Simulation summary

At the ωB97X-D3(BJ) level, gaseous CoF(OH)⁺ (quintet, cation of: fluoro(hydroxo)cobalt) shows a Hirshfeld charge on the Co atom of 1.05 e, a Hirshfeld charge on the F atom of -0.15 e, a Hirshfeld charge on the hydroxo ligand of 0.10 e, a Hirshfeld spin population on the Co atom of 3.12, a Hirshfeld spin population on the F atom of 0.30 and a Hirshfeld spin population on the hydroxo ligand of 0.58.
According to ωB97X-D3(BJ), gaseous CoF4 (name: cobalt tetrafluoride) has a Hirshfeld charge on the Co atom of 0.72 e, a Hirshfeld charge on each F atom of -0.18 e, a Hirshfeld spin population on the Co atom of 3.41 and a Hirshfeld spin population on each F atom of 0.40.
At the ωB97X-D3(BJ) level, gaseous CoCl(CO)2 (name: dicarbonylchlorocobalt) shows a Hirshfeld charge on the Co atom of 0.19 e, a Hirshfeld charge on the Cl atom of -0.33 e, a Hirshfeld charge on each carbonyl ligand of 0.07 e, a Hirshfeld spin population on the Co atom of 1.95, a Hirshfeld spin population on the Cl atom of 0.09 and a Hirshfeld spin population on each carbonyl ligand of -0.02.
At the ωB97X-D3(BJ) level, gaseous CoCp(CO)(PH3) (name: carbonyl(cyclopentadienyl)(phosphine)cobalt) shows a Hirshfeld charge on the Co atom of -0.07 e, a Hirshfeld charge on the cyclopentadienyl ligand of -0.02 e, a Hirshfeld charge on the carbonyl ligand of -0.08 e and a Hirshfeld charge on the phosphine ligand of 0.17 e.
At the ωB97X-D3(BJ) level, gaseous CoI(CO) (name: carbonyliodocobalt) shows a Hirshfeld charge on the Co atom of 0.25 e, a Hirshfeld charge on the I atom of -0.30 e, a Hirshfeld charge on the carbonyl ligand of 0.05 e, a Hirshfeld spin population on the Co atom of 2.05, a Hirshfeld spin population on the I atom of 0.01 and a Hirshfeld spin population on the carbonyl ligand of -0.06.
At the ωB97X-D3(BJ) level, gaseous Co(SiH3)(CO)4⁺ (doublet, cation of: tetracarbonyl(silyl)cobalt) shows a Hirshfeld charge on the Co atom of 0.06 e, a Hirshfeld charge on the silyl ligand of 0.16 e, a least positive Hirshfeld charge on one carbonyl ligand of 0.19 e, a most positive Hirshfeld charge on one carbonyl ligand of 0.20 e, a Hirshfeld spin population on the Co atom of 1.01 and a Hirshfeld spin population on the silyl ligand of -0.07.
At the ωB97X-D3(BJ) level, gaseous CoMe(CO)3⁺ (doublet, cation of: tricarbonyl(methyl)cobalt) shows a Hirshfeld charge on the Co atom of 0.28 e, a Hirshfeld charge on the methyl ligand of 0.03 e, a least positive Hirshfeld charge on one carbonyl ligand of 0.22 e, a most positive Hirshfeld charge on one carbonyl ligand of 0.23 e, a Hirshfeld spin population on the Co atom of 1.13 and a Hirshfeld spin population on the methyl ligand of -0.10.
According to ωB97X-D3(BJ), gaseous CoF(CO) (name: carbonylfluorocobalt) has a Hirshfeld charge on the Co atom of 0.38 e, a Hirshfeld charge on the F atom of -0.38 e, a Hirshfeld charge on the carbonyl ligand of 0.00 e, a Hirshfeld spin population on the Co atom of 2.08, a Hirshfeld spin population on the F atom of 0.02 and a Hirshfeld spin population on the carbonyl ligand of -0.10.
According to ωB97X-D3(BJ), gaseous Co(tBu-dad)⁺ (triplet, cation of: (1,4-di-tert-butyl-1,4-diazabutadiene)cobalt) has a Hirshfeld charge on the Co atom of 0.35 e, a Hirshfeld charge on the 1,4-di-tert-butyl-1,4-diazabutadiene ligand of 0.65 e, a Hirshfeld spin population on the Co atom of 1.96 and a Hirshfeld spin population on the 1,4-di-tert-butyl-1,4-diazabutadiene ligand of 0.04.
According to ωB97X-D3(BJ), gaseous Co(OMe)⁺ (quartet, cation of: methoxocobalt) has a Hirshfeld charge on the Co atom of 0.96 e, a Hirshfeld charge on the methoxo ligand of 0.04 e, a Hirshfeld spin population on the Co atom of 2.54 and a Hirshfeld spin population on the methoxo ligand of 0.46.
At the ωB97X-D3(BJ) level, gaseous CoHF2⁺ (quartet, rearranged, cation of: difluorohydridocobalt) shows a Hirshfeld charge on the Co atom of 0.92 e, a Hirshfeld charge on the H atom of 0.33 e, a least positive Hirshfeld charge on one F atom of -0.21 e, a most positive Hirshfeld charge on one F atom of -0.04 e, a Hirshfeld spin population on the Co atom of 2.77 and a Hirshfeld spin population on the H atom of 0.00.
At the ωB97X-D3(BJ) level, gaseous CoO⁺ (quintet, cation of: cobalt monoxide) shows a Hirshfeld charge on the Co atom of 1.05 e, a Hirshfeld charge on the O atom of -0.05 e, a Hirshfeld spin population on the Co atom of 2.71 and a Hirshfeld spin population on the O atom of 1.29.
At the ωB97X-D3(BJ) level, gaseous CoFCl2⁺ (quartet, rearranged, cation of: dichlorofluorocobalt) shows a Hirshfeld charge on the Co atom of 0.72 e, a Hirshfeld charge on the F atom of -0.23 e, a least positive Hirshfeld charge on one Cl atom of 0.25 e, a most positive Hirshfeld charge on one Cl atom of 0.26 e, a Hirshfeld spin population on the Co atom of 2.73 and a Hirshfeld spin population on the F atom of 0.20.
At the ωB97X-D3(BJ) level, gaseous Co(CO)(NO)(PH3)⁻ (doublet, anion of: carbonyl(nitrosyl)(phosphine)cobalt) shows a Hirshfeld charge on the Co atom of -0.21 e, a Hirshfeld charge on the carbonyl ligand of -0.34 e, a Hirshfeld charge on the nitrosyl ligand of -0.42 e, a Hirshfeld charge on the phosphine ligand of -0.04 e, a Hirshfeld spin population on the Co atom of -0.76 and a Hirshfeld spin population on the carbonyl ligand of 0.32.
According to ωB97X-D3(BJ), gaseous CoBr3 (name: cobalt tribromide) has a Hirshfeld charge on the Co atom of 0.31 e, a Hirshfeld charge on each Br atom of -0.10 e, a Hirshfeld spin population on the Co atom of 2.84 and a Hirshfeld spin population on each Br atom of 0.39.
At the ωB97X-D3(BJ) level, gaseous CoCl2(OH2)⁺ (quintet, cation of: aquadichlorocobalt) shows a Hirshfeld charge on the Co atom of 0.56 e, a Hirshfeld charge on each Cl atom of 0.04 e, a Hirshfeld charge on the aqua ligand of 0.36 e, a Hirshfeld spin population on the Co atom of 2.92, a Hirshfeld spin population on each Cl atom of 0.50 and a Hirshfeld spin population on the aqua ligand of 0.08.
At the ωB97X-D3(BJ) level, gaseous Co(C2H4)2 (name: bis(ethylene)cobalt) shows a Hirshfeld charge on the Co atom of 0.12 e, a Hirshfeld charge on each ethylene ligand of -0.06 e, a Hirshfeld spin population on the Co atom of 1.33 and a Hirshfeld spin population on each ethylene ligand of -0.17.
According to ωB97X-D3(BJ), gaseous CoCl(CO)3⁻ (doublet, anion of: tricarbonylchlorocobalt) has a Hirshfeld charge on the Co atom of -0.10 e, a Hirshfeld charge on the Cl atom of -0.47 e, a least positive Hirshfeld charge on one carbonyl ligand of -0.16 e, a most positive Hirshfeld charge on one carbonyl ligand of -0.11 e, a Hirshfeld spin population on the Co atom of 1.08 and a Hirshfeld spin population on the Cl atom of 0.06.
According to ωB97X-D3(BJ), gaseous Co(OAc)2⁺ (triplet, cation of: bis(acetato)cobalt) has a Hirshfeld charge on the Co atom of 0.69 e, a Hirshfeld charge on each acetato ligand of 0.16 e, a Hirshfeld spin population on the Co atom of 2.01 and a Hirshfeld spin population on each acetato ligand of -0.01.
According to ωB97X-D3(BJ), gaseous CoCl2(OH2) (name: aquadichlorocobalt) has a Hirshfeld charge on the Co atom of 0.39 e, a least positive Hirshfeld charge on one Cl atom of -0.32 e, a most positive Hirshfeld charge on one Cl atom of -0.31 e, a Hirshfeld charge on the aqua ligand of 0.23 e, a Hirshfeld spin population on the Co atom of 2.73 and a lowest Hirshfeld spin population on one Cl atom of 0.10.
According to ωB97X-D3(BJ), gaseous CoBr3⁻ (quartet, anion of: cobalt tribromide) has a Hirshfeld charge on the Co atom of 0.22 e, a Hirshfeld charge on each Br atom of -0.41 e, a Hirshfeld spin population on the Co atom of 2.68 and a Hirshfeld spin population on each Br atom of 0.11.
At the ωB97X-D3(BJ) level, gaseous CoOF2⁺ (triplet, cation of: difluorooxocobalt) (remark: lacks the spin-orbit correction) shows a Hirshfeld charge on the Co atom of 0.95 e, a Hirshfeld charge on the O atom of 0.28 e, a Hirshfeld charge on each F atom of -0.12 e, a Hirshfeld spin population on the Co atom of 3.13, a Hirshfeld spin population on the O atom of -1.88 and a Hirshfeld spin population on each F atom of 0.38.
According to ωB97X-D3(BJ), gaseous Co(CO)2(NO)(NCMe)⁺ (doublet, cation of: (acetonitrile)dicarbonyl(nitrosyl)cobalt) has a Hirshfeld charge on the Co atom of 0.21 e, a Hirshfeld charge on each carbonyl ligand of 0.17 e, a Hirshfeld charge on the nitrosyl ligand of 0.14 e, a Hirshfeld charge on the acetonitrile ligand of 0.31 e, a Hirshfeld spin population on the Co atom of 1.76 and a Hirshfeld spin population on each carbonyl ligand of 0.01.
According to ωB97X-D3(BJ), gaseous Co(SiH3)(CO)2⁻ (doublet, anion of: dicarbonyl(silyl)cobalt) has a Hirshfeld charge on the Co atom of -0.11 e, a Hirshfeld charge on the silyl ligand of -0.44 e, a Hirshfeld charge on each carbonyl ligand of -0.22 e, a Hirshfeld spin population on the Co atom of 1.22, a Hirshfeld spin population on the silyl ligand of 0.00 and a Hirshfeld spin population on each carbonyl ligand of -0.11.
At the ωB97X-D3(BJ) level, gaseous CoH(CO)4 (name: tetracarbonylhydridocobalt) shows a Hirshfeld charge on the Co atom of -0.06 e, a Hirshfeld charge on the H atom of -0.01 e, a least positive Hirshfeld charge on one carbonyl ligand of 0.01 e and a most positive Hirshfeld charge on one carbonyl ligand of 0.05 e.
At the ωB97X-D3(BJ) level, gaseous CoFCl2⁻ (quartet, anion of: dichlorofluorocobalt) shows a Hirshfeld charge on the Co atom of 0.28 e, a Hirshfeld charge on the F atom of -0.41 e, a Hirshfeld charge on each Cl atom of -0.43 e, a Hirshfeld spin population on the Co atom of 2.71, a Hirshfeld spin population on the F atom of 0.11 and a Hirshfeld spin population on each Cl atom of 0.09.
At the ωB97X-D3(BJ) level, gaseous Co(allyl)(CO)3⁺ (doublet, cation of: (allyl)tricarbonylcobalt) shows a Hirshfeld charge on the Co atom of 0.13 e, a Hirshfeld charge on the allyl ligand of 0.33 e, a Hirshfeld charge on each carbonyl ligand of 0.18 e, a Hirshfeld spin population on the Co atom of 1.07, a Hirshfeld spin population on the allyl ligand of -0.11 and a lowest Hirshfeld spin population on one carbonyl ligand of 0.00.
At the ωB97X-D3(BJ) level, gaseous Co(EtCp)2 (name: bis(ethylcyclopentadienyl)cobalt) shows a Hirshfeld charge on the Co atom of 0.11 e, a Hirshfeld charge on each ethylcyclopentadienyl ligand of -0.06 e, a Hirshfeld spin population on the Co atom of 0.86 and a Hirshfeld spin population on each ethylcyclopentadienyl ligand of 0.07.
According to ωB97X-D3(BJ), gaseous Co(O2CH)⁻ (quartet, rearranged, anion of: (formato)cobalt) has a Hirshfeld charge on the Co atom of -0.38 e and a Hirshfeld spin population on the Co atom of 2.93.
At the ωB97X-D3(BJ) level, gaseous Co(acac)3⁻ (quartet, anion of: tris(acetylacetonato)cobalt) shows a Hirshfeld charge on the Co atom of 0.39 e, a Hirshfeld charge on each acetylacetonato ligand of -0.46 e, a Hirshfeld spin population on the Co atom of 2.72 and a Hirshfeld spin population on each acetylacetonato ligand of 0.10.
According to ωB97X-D3(BJ), gaseous CoCl(CO)2⁻ (doublet, anion of: dicarbonylchlorocobalt) has a Hirshfeld charge on the Co atom of -0.11 e, a Hirshfeld charge on the Cl atom of -0.44 e, a Hirshfeld charge on each carbonyl ligand of -0.22 e, a Hirshfeld spin population on the Co atom of 1.22, a Hirshfeld spin population on the Cl atom of 0.08 and a Hirshfeld spin population on each carbonyl ligand of -0.15.
At the ωB97X-D3(BJ) level, gaseous CoCl2(OMe2)⁺ (quintet, cation of: dichloro(dimethyl ether)cobalt) shows a Hirshfeld charge on the Co atom of 0.55 e, a Hirshfeld charge on each Cl atom of 0.01 e, a Hirshfeld charge on the dimethyl ether ligand of 0.43 e, a Hirshfeld spin population on the Co atom of 2.92, a Hirshfeld spin population on each Cl atom of 0.47 and a Hirshfeld spin population on the dimethyl ether ligand of 0.14.